Simulation summary

1. ZnRa₂TeO₆ in Fm-3m, neutral V_Ra, 30-atom supercell: RS-DDH calculated largest E_g near the Fermi energy 1.072 eV, calculated highest occupied to lowest unoccupied eigenvalue gap 0.000 eV, total spin magnetic moment of the cell 2 Bohr magnetons, largest single-site spin moment (m_max) 0.173 Bohr magnetons
2. CoCdC₂O₆ in R-3, neutral Fᵢ, 40-atom cell, μ_i = μ_i(pure element): hybrid DFT (HSE06) (remark: doubtful: it includes the strain energy of another functional's geometry) formation energy 0.89 eV
3. WCr in P4/nmm: hybrid DFT (HSE06) N(E) within ~0.2 eV of E_F 0.293 states/eV per atom, average electron speed at the Fermi level 4.261 10⁵ m/s
4. Sc₈C₃Se₄O in R-3m, neutral Hᵢ, 32-atom supercell: mBEEF N(E) within ~0.4 eV of E_F 0.302 states/eV per atom